Computed values

Crystal & Symmetry & Functional & Compression modulus [GPa] \\
\hline
monoclinic BiZnO$_2$Cl & P2$_1$/m & r2SCAN+rVV10 & 42 \\
monoclinic AgCuReCl$_6$ & P2$_1$ & r2SCAN+rVV10 & 26 \\
SbAs3O6 & P4332 & r2SCAN+rVV10 & 18 \\
trigonal Ba$_5$Sb$_4$Te$_3$ & P$\bar{3}$m1 & r2SCAN+rVV10 & 35 \\
cubic Ag$_{27}$In$_4$P & Pm$\bar{3}$m & r²SCAN & 99 \\
AlSi10C12P & P3 & r²SCAN & 224 \\
cubic Ti$_2$FePd & Fm$\bar{3}$m & r²SCAN & 148 \\
delafossite CuCoO$_2$ & R$\bar{3}$m & r²SCAN & 206 \\
cubic In$_4$SiTe$_3$Se & Pa$\bar{3}$ & r2SCAN+rVV10 & 33 \\
rhombohedral Ca$_2$Fe$_2$O$_5$ (dicalcium ferrite) & R$\bar{3}$m & r2SCAN+U & 137 \\
rhombohedral Cs$_2$Ni$_3$Ge$_5$ & R$\bar{3}$m & r2SCAN+rVV10 & 30 \\
tetragonal Y$_2$Au$_2$In & P4/mbm & r²SCAN & 89 \\